First-principles data

| Crystal | Space group | System | Functional | Remark | Defect formation energy [eV] |
|---|---|---|---|---|---|
| SnTiS₃Se | #156 | Vac_S⁰ (site 1 of 3), (0001) biaxial strain ε = +1.6%, 24-atom cell, relative to the pure elements | r2SCAN+D3(BJ)-ATM | doubtful: it includes the strain energy of another functional's geometry | 2.1 |
| NbTa₃C₄ | #47 | Vac_C⁰ (site 1 of 3), 32-atom simulation cell, with respect to the elemental phases | GGA-PBEsol | - | 0.6 |